| formula | space group | method | result |
|---|---|---|---|
| Nb4WSi3 | I4/mcm | r2SCAN | root-mean-square Fermi speed ⟨v_F²⟩^(1/2) 2.94 10⁵ m/s; unscreened plasma frequency along a 2.79 eV; plasma frequency for light polarized along b 2.79 eV; c-axis plasma frequency 3.44 eV |
| HgCd3 intermetallic | Pm-3m | r2SCAN | root-mean-square Fermi speed ⟨v_F²⟩^(1/2) 14.53 10⁵ m/s; unscreened plasma frequency along a 9.15 eV; plasma frequency for light polarized along b 9.15 eV; c-axis plasma frequency 9.15 eV |
| ScZn3 intermetallic | Pm-3m | r2SCAN | root-mean-square Fermi speed ⟨v_F²⟩^(1/2) 5.82 10⁵ m/s; unscreened plasma frequency along a 6.73 eV; plasma frequency for light polarized along b 6.73 eV; c-axis plasma frequency 6.73 eV |
| CuGe2 (copper germanide) | Fm-3m | r2SCAN | root-mean-square Fermi speed ⟨v_F²⟩^(1/2) 12.13 10⁵ m/s; unscreened plasma frequency along a 9.19 eV; plasma frequency for light polarized along b 9.19 eV; c-axis plasma frequency 9.19 eV |
| MgAu4Zn3 | R3 | r2SCAN | root-mean-square Fermi speed ⟨v_F²⟩^(1/2) 9.81 10⁵ m/s |
| ScTiB4 (scandium titanium boride) | P6/mmm | r2SCAN | root-mean-square Fermi speed ⟨v_F²⟩^(1/2) 6.44 10⁵ m/s |
| CaZn2Si2 (calcium zinc silicide) | I4/mmm | r2SCAN | root-mean-square Fermi speed ⟨v_F²⟩^(1/2) 8.55 10⁵ m/s; ratio of the second-smallest to the smallest plasma frequency 1.3 |
| Sc2GeN | P63/mmc | r2SCAN | root-mean-square Fermi speed ⟨v_F²⟩^(1/2) 6.01 10⁵ m/s; unscreened plasma frequency along a 4.78 eV; plasma frequency for light polarized along b 4.78 eV; c-axis plasma frequency 1.82 eV; plasma energy ratio max(ħω_p)/min(ħω_p) 2.63 |
| HfZr | P-6m2 | r2SCAN | root-mean-square Fermi speed ⟨v_F²⟩^(1/2) 4.57 10⁵ m/s; unscreened plasma frequency along a 4.00 eV; plasma frequency for light polarized along b 4.00 eV; c-axis plasma frequency 3.80 eV |
| Ir2Al3 intermetallic | P-4c2 | r2SCAN | root-mean-square Fermi speed ⟨v_F²⟩^(1/2) 5.60 10⁵ m/s |
| Ta5CN4 | P-6m2 | r2SCAN | root-mean-square Fermi speed ⟨v_F²⟩^(1/2) 4.63 10⁵ m/s; unscreened plasma frequency along a 4.04 eV; plasma frequency for light polarized along b 4.04 eV; c-axis plasma frequency 0.91 eV |
| Ca3SnBr3 (calcium tin bromide) | Pm-3m | r2SCAN | root-mean-square Fermi speed ⟨v_F²⟩^(1/2) 3.39 10⁵ m/s; unscreened plasma frequency along a 2.29 eV; plasma frequency for light polarized along b 2.29 eV; c-axis plasma frequency 2.29 eV |
| cubic VSrO3 | - | r2SCAN | root-mean-square Fermi speed ⟨v_F²⟩^(1/2) 4.14 10⁵ m/s; unscreened plasma frequency along a 3.27 eV; plasma frequency for light polarized along b 3.27 eV; c-axis plasma frequency 3.27 eV |
| tetraindium tritelluride | R-3m | r2SCAN | root-mean-square Fermi speed ⟨v_F²⟩^(1/2) 7.50 10⁵ m/s; unscreened plasma frequency along a 5.09 eV; plasma frequency for light polarized along b 5.09 eV; c-axis plasma frequency 4.41 eV |
| SrAg4Au | P-6m2 | r2SCAN | root-mean-square Fermi speed ⟨v_F²⟩^(1/2) 9.52 10⁵ m/s; unscreened plasma frequency along a 5.31 eV; plasma frequency for light polarized along b 5.31 eV; c-axis plasma frequency 7.77 eV |
| Sb5Te4 | P-3m1 | r2SCAN | root-mean-square Fermi speed ⟨v_F²⟩^(1/2) 7.97 10⁵ m/s; unscreened plasma frequency along a 5.21 eV; plasma frequency for light polarized along b 5.21 eV; c-axis plasma frequency 3.66 eV |
| Ge3Se4 | R-3m | r2SCAN | root-mean-square Fermi speed ⟨v_F²⟩^(1/2) 5.26 10⁵ m/s; unscreened plasma frequency along a 3.67 eV; plasma frequency for light polarized along b 3.67 eV; c-axis plasma frequency 2.85 eV |
| Sb2Te | P-3m1 | r2SCAN | root-mean-square Fermi speed ⟨v_F²⟩^(1/2) 13.61 10⁵ m/s; unscreened plasma frequency along a 8.80 eV; plasma frequency for light polarized along b 8.80 eV; c-axis plasma frequency 9.29 eV |
| TlTe2 (thallium telluride) | P-3m1 | r2SCAN | root-mean-square Fermi speed ⟨v_F²⟩^(1/2) 10.12 10⁵ m/s |
| Po2Te | P-3m1 | r2SCAN | root-mean-square Fermi speed ⟨v_F²⟩^(1/2) 12.42 10⁵ m/s |
| Al3Ge (aluminum germanide) | Cmcm | r2SCAN | root-mean-square Fermi speed ⟨v_F²⟩^(1/2) 9.46 10⁵ m/s; unscreened plasma frequency along a 8.21 eV; plasma frequency for light polarized along b 1.28 eV; c-axis plasma frequency 7.42 eV |
| Cu3Al intermetallic | Pmmn | r2SCAN | root-mean-square Fermi speed ⟨v_F²⟩^(1/2) 9.85 10⁵ m/s; unscreened plasma frequency along a 8.94 eV; plasma frequency for light polarized along b 7.36 eV; c-axis plasma frequency 7.75 eV |
| CuZn3Ga2 intermetallic | P4/mmm | r2SCAN | root-mean-square Fermi speed ⟨v_F²⟩^(1/2) 14.03 10⁵ m/s |
| dimolybdenum phosphide | P-62m | r2SCAN | root-mean-square Fermi speed ⟨v_F²⟩^(1/2) 3.54 10⁵ m/s; unscreened plasma frequency along a 3.16 eV; plasma frequency for light polarized along b 3.16 eV; c-axis plasma frequency 5.31 eV |
| dimolybdenum nitride | P6_3/mmc | r2SCAN | root-mean-square Fermi speed ⟨v_F²⟩^(1/2) 3.81 10⁵ m/s |
| Ba2ZrNbO6 (barium zirconium niobium oxide) | Fm-3m | r2SCAN | root-mean-square Fermi speed ⟨v_F²⟩^(1/2) 5.25 10⁵ m/s; unscreened plasma frequency along a 3.42 eV; plasma frequency for light polarized along b 3.42 eV; c-axis plasma frequency 3.42 eV |
| Ba2TaNb4O9 (barium tantalum niobium oxide) | P4/mmm | r2SCAN | root-mean-square Fermi speed ⟨v_F²⟩^(1/2) 5.92 10⁵ m/s; unscreened plasma frequency along a 3.69 eV; plasma frequency for light polarized along b 3.69 eV; c-axis plasma frequency 0.87 eV |
| GeAs3 | R-3m | r2SCAN | root-mean-square Fermi speed ⟨v_F²⟩^(1/2) 8.58 10⁵ m/s; unscreened plasma frequency along a 4.24 eV; plasma frequency for light polarized along b 4.24 eV; c-axis plasma frequency 4.81 eV |
| Nb2O3F3 | R-3m | r2SCAN | root-mean-square Fermi speed ⟨v_F²⟩^(1/2) 4.69 10⁵ m/s; unscreened plasma frequency along a 3.70 eV; plasma frequency for light polarized along b 3.70 eV; c-axis plasma frequency 2.82 eV |
| Au5Si3 (gold silicide) | Cmmm | r2SCAN | root-mean-square Fermi speed ⟨v_F²⟩^(1/2) 6.58 10⁵ m/s; unscreened plasma frequency along a 4.28 eV; plasma frequency for light polarized along b 1.70 eV; c-axis plasma frequency 4.67 eV |
| TlMgGa4O8 (thallium magnesium gallium oxide) | F-43m | r2SCAN | root-mean-square Fermi speed ⟨v_F²⟩^(1/2) 3.94 10⁵ m/s; unscreened plasma frequency along a 2.20 eV; plasma frequency for light polarized along b 2.20 eV; c-axis plasma frequency 2.20 eV |
| YPd | Cmcm | r2SCAN | root-mean-square Fermi speed ⟨v_F²⟩^(1/2) 5.49 10⁵ m/s; unscreened plasma frequency along a 4.64 eV; plasma frequency for light polarized along b 3.63 eV; c-axis plasma frequency 5.78 eV |